We ran LDA on MoCu (Pmma) (keeping the MoIr lattice) and found that its density of states N(E) averaged over approximately E_F ± 0.2 eV is 0.750 states/eV per atom and its mean Fermi speed is 3.884 10⁵ m/s.
When HfAlGa2 (P4/mmm) is calculated with HSEsol, the density of states N(E) averaged over approximately E_F ± 0.2 eV is 0.371 states/eV per atom and the mean Fermi speed is 8.941 10⁵ m/s.
We ran GGA-PBEsol on WP (Fm-3m) and found that its density of states N(E) averaged over approximately E_F ± 0.2 eV is 1.013 states/eV per atom, its mean Fermi speed is 5.673 10⁵ m/s and its total-energy difference E − E_Pnma is 803.8 meV atom⁻¹.
We ran WC on Hf5Pt3 (P-4m2) and found that its density of states N(E) averaged over approximately E_F ± 0.2 eV is 0.694 states/eV per atom.
We ran r²SCAN on CoCu (Amm2) and found that its density of states N(E) averaged over approximately E_F ± 0.2 eV is 0.606 states/eV per atom, its spin polarization near the Fermi level is -51.15 % and its largest on-site spin moment is 1.850 μ_B.
We ran TASK on ReCl6 (P-31m) (-2% biaxial strain in the (0001) plane) and found that its density of states N(E) averaged over approximately E_F ± 0.2 eV is 0.476 states/eV per atom, its spin polarization near the Fermi level is 100 % and its largest on-site spin moment is 1.133 μ_B.
When Co4Pd5 (I4/mmm) is calculated with SOGGA, the density of states N(E) averaged over approximately E_F ± 0.2 eV is 0.868 states/eV per atom, the spin polarization near the Fermi level is -52.83 % and the largest on-site spin moment is 1.889 μ_B.
When Sc2RuRhCo4C2 (I4/mmm) is calculated with SOGGA, the density of states N(E) averaged over approximately E_F ± 0.2 eV is 0.572 states/eV per atom, the spin polarization near the Fermi level is -44.33 % and the largest on-site spin moment is 0.284 μ_B.
We ran rev-vdW-DF2 on W2AgTe4 (P3m1) and found that its density of states N(E) averaged over approximately E_F ± 0.2 eV is 0.194 states/eV per atom.
When Nb3Co2Mo2 (R-3m) is calculated with BEEF-vdW, the density of states N(E) averaged over approximately E_F ± 0.2 eV is 1.040 states/eV per atom, the spin polarization near the Fermi level is 4.68 % and the largest on-site spin moment is 1.415 μ_B.
We ran HSE06+D3(BJ) on HfTaSe4 (P-3m1) and found that its density of states N(E) averaged over approximately E_F ± 0.2 eV is 0.315 states/eV per atom.
When ZnTa4In5 (P4/mmm) (on the lattice of ZnZr4In5) is calculated with HSE, the density of states N(E) averaged over approximately E_F ± 0.2 eV is 0.601 states/eV per atom.
We ran rev-vdW-DF2 on PtIrGeSi (Pm) (+1.5% biaxial strain in the (010) plane) and found that its density of states N(E) averaged over approximately E_F ± 0.2 eV is 0.189 states/eV per atom, its total energy per atom referenced to zero strain is 6.140 meV atom⁻¹ and its direction-averaged in-plane stress σ_ip (positive for tension) is 4.067 GPa.
We ran MN12-L on IrO2 (R-3m) (remark: doubtful: the average over energy may be far from the value at the Fermi level itself, and can even change the other way) and found that its density of states N(E) averaged over approximately E_F ± 0.2 eV is 0.817 states/eV per atom.
When PbS2 (P4/nmm) is calculated with HSE, the density of states N(E) averaged over approximately E_F ± 0.2 eV is 0.455 states/eV per atom.
When NaTiHfTe4 (Cm) (keeping the NaCrHfTe4 lattice) is calculated with r²SCAN, the density of states N(E) averaged over approximately E_F ± 0.2 eV is 0.295 states/eV per atom, the spin polarization near the Fermi level is 89.25 % and the largest on-site spin moment is 0.896 μ_B.